First-principles data

Task: estimate the BEEF-vdW on rev-vdW-DF2 geometries result for an ordered monolayer of the thiol C12H26S (R-SH → RS* + ½ H2, R = dodecyl) on pristine (110) facet of Cu (4.46 molecules per nm², 2 per cell) (remark: this kind of calculation missed its lab check; without the metal adatoms that real thiolates bind; such changes were mostly too negative; a thicker slab binds a little more weakly).
Answer: change in work function on coating -0.57 eV

Q: What does PBEsol give for Ni substituting for Al at the coincidence interface of NiAl(110) with N-terminated wurtzite AlN(000-1) (one antisite atom per 0.93 nm², matched at 8:11 surface cells, rotated by 12.4°, AlN strained by 3.7% and -2.7%) (remark: not checked against measurements; an idealized interface, with no sites tried inside the AlN)?
A: The segregation energy from a substitutional site in bulk NiAl (negative if bound) (most stable site) is -0.41 eV.

Task: estimate the RPBE//r2SCAN+rVV10 result for the reaction In-O-H* + GaMe3 → In-O-GaMe2* + CH4 (next cycle's ligand exchange; following O-H* + InMe3 → O-InMe2* + CH4 and then O-InMe2* + H2O → O-InMe(OH)* + CH4 and then O-InMe(OH)* + H2O → O-In(OH)2* + CH4; the grafted In is bonded to one O and one OH of the surface) on α-cristobalite SiO2(101) surface with 4.9 single silanol groups/nm² (1.63 nm² cell) (remark: r2SCAN+rVV10 missed its lab check on barriers; a barrierless path may exist; a higher saddle may lie on the way; the saddle covers only a later part of the step; the starting surface has a lower form).
Answer: activation barrier (from the start of the path) 1.76 eV and transition-state energy (relative to the separated reactants) 0.55 eV

Task: estimate the HISS result for interstitial molecular N2 in amorphous In-Ga-Zn-O with In:Ga:Zn of 1:1:2 (remark: a learned potential made the glass; not checked against measurements; a lower hop is often missed; one hop doesn't show how mobile it is).
Answer: standard deviation over sites beside voids of the lowest single-hop barrier (charge 0, N2 moves to another place) 0.69 eV

Task: estimate the rev-vdW-DF2 result for ZrSSe/SnSe2 heterobilayer (top/bottom) in AbC/BaC stacking, upper layer S-Zr-Se bottom to top (sites lettered from the bottom, anions in capitals, strained to a common lattice) (remark: not checked against measurements).
Answer: electrostatic potential step (vacuum above minus below) -101.5 mV, interlayer shear mode of rigid layers 15.6 cm-1 and interlayer breathing mode of rigid layers 31.7 cm-1

Task: estimate the r2SCAN on r2SCAN+rVV10 geometries result for the reaction B-O + CH3OH → B-OCH3 + H-O of one molecule with one B-O bond in B- and P-doped silica glass with B:P:Si = 3:2:14 (simulated as Si28B6P4O75) (at one 1.36 Å bond picked as typical, with the attacked B bonded to 3 O, and the leaving O to 1 B and 1 Si at an angle of 139° to the bond) (remark: the same calculation in r2SCAN+rVV10 missed its lab check on reaction energies; the glass is a bond-switching model).
Answer: reaction energy (from the free gas and the empty glass, negative if favourable) 0.27 eV

Q: What does PBEsol ΔSCF on HSE06 geometries give for an added O atom (bonded to 1 Zn at 2.00 Å, 1 Hf at 2.07 Å and 1 In at 2.13 Å; 1.1 Å into the amorphous InGaZnO4 from the interface) at interstitial O (charge -2; 1.1 Å into the amorphous InGaZnO4 from the interface) in a stack of a-HfO2/a-InGaZnO4 stack (remark: atoms' shifts narrowly missed their lab check; one small model of the interface; includes a wider rearrangement of the stack; atoms move off their sites)?
A: The core-level O 1s binding-energy shift (relative to the mean line inside the amorphous InGaZnO4 without the defect) is -1.43 eV, the initial-state part of the O 1s shift (relative to the mean line inside the amorphous InGaZnO4 without the defect) is -1.34 eV and the final-state (screening) part of the O 1s shift (relative to the mean line inside the amorphous InGaZnO4 without the defect) is -0.09 eV.

Q: What does r2SCAN+rVV10 give for a parallel bilayer of CdI2-type ZnI2 with its upper layer shifted 7/12 of the cell's long diagonal from AbC CaB stacking (sites lettered from the bottom, anions in capitals, AbC AbC is at 1/3) (remark: not checked against measurements)?
A: The energy relative to AbC AbC stacking is 10.19 meV per unit cell and the interlayer spacing between the facing atomic planes is 3.655 Å.

Task: estimate the HSE06 result for Ga substituting for As near the pseudomorphic In0.5Ga0.5As/InP(001) interface (6.7 Å into the In0.5Ga0.5As from interface 1, at a site bonded to 2 Ga + 2 In) (remark: one site in one model; this method missed its lab check).
Answer: effective correlation energy U (charge -1) 0.30 eV

Q: What does optB88-vdW//rev-vdW-DF2 give for F transfer to the surface (MoF6* → MoF5* + F*) on the Si-terminated (112) slab of tetragonal MoSi2 with a preadsorbed Mo layer of 19.4 atoms nm⁻² (1.24 nm² cell) (remark: the same calculation in rev-vdW-DF2 missed its lab check on clean surfaces' barriers; further bonds break past the saddle)?
A: The energy of the transition state relative to the gas-phase reactant is -5.56 eV.

Task: estimate the HSE06 result for N on O's site next to Y on Ge's site in α-quartz GeO2 [P3121] (charge +1, spin 1/2, about C1 symmetry, nucleus: O with 2 Ge at 1.79 to 1.81 Å and 1 Y at 2.81 Å, 2.85 Å from the atom with the most spin) (remark: a lower, rearranged state exists).
Answer: isotropic ¹⁷O hyperfine coupling a 3.58 MHz, axial ¹⁷O hyperfine coupling b (A∥ = a + 2b) -0.57 MHz, quadrupole coupling eQVzz/h of ¹⁷O -9.27 MHz, field-gradient asymmetry η 0.46, net spin on the atom (in its Voronoi cell) 0.002 electrons and net p spin on the atom (in its PAW sphere) 0.001 electrons

Q: What does optB88-vdW on rev-vdW-DF2 geometries give for an ordered monolayer of the phosphonic acid C6H7O3P (R-PO(OH)2 → RPO3H* + ½ H2, R = phenyl) on pristine (111) facet of Pt (5 molecules per nm², 2 per cell) (remark: not checked against measurements; noisy by about 0.05 eV)?
A: The work function of the uncoated surface is 5.98 eV.

Task: estimate the harmonic transition-state theory on RPBE//rev-vdW-DF2 result for the reaction Al(CH3)3* → Al(CH3)2* + CH3* on Al-terminated γ-TiAl(110) precovered with 6.6 I per nm² (1.37 nm² cell) (remark: the surface itself rearranges; the saddle has no imaginary mode on a rigid slab; the layer rearranges into a higher form than its reference, and a lower one may exist; may include a further rebuilding of the surface; getting through the layer probably has a higher barrier; may be too fast, as any rise to the separated fragments isn't counted; the reactant is unbound in this method, so this means little).
Answer: log10 of the forward rate constant in s⁻¹ (200 °C) -23.6, log10 of the forward rate constant in s⁻¹ (300 °C) -17.9 and log10 of the forward rate constant in s⁻¹ (400 °C) -13.9

Q: What does r2SCAN on HSE06 geometries give for Sc on Al's site next to interstitial N in wurtzite AlN [P63mc] (charge 0, spin 1/2, about Cs symmetry, nucleus: Al with 4 N at 1.87 to 1.90 Å, 4.49 Å from the atom with the most spin, mean of 2 alike) (remark: the isotropic part lacks core polarization)?
A: The isotropic ²⁷Al hyperfine coupling a is 14.2 MHz and the axial ²⁷Al hyperfine coupling b (A∥ = a + 2b) is 1.43 MHz.

Task: estimate the rev-vdW-DF2 result for the reaction AlH2(acac)* → AlH(acac)* + H* on Mo(110) (acac: acetylacetonate) (remark: this method puts whole depositions too far uphill).
Answer: reaction energy (each species adsorbed separately) -0.34 eV

Q: What does r2SCAN give for an interstitial Ti atom in amorphous hydrogenated silicon carbonitride, a-SiCN:H, containing 39 at.% H (charge +1, mean over cells) (remark: the glass is a bond-switching model; an electronic state is unsure; a saddle is unconfirmed)?
A: The Bader charge of Ti (at the transition state of migration) is 1.38 e, the net spin moment (at the transition state of migration) is 1.5 μB, the distance from Ti to its nearest atom (at the transition state of migration) is 1.83 Å and the strain energy of the glass (at the transition state of migration) is 3.58 eV.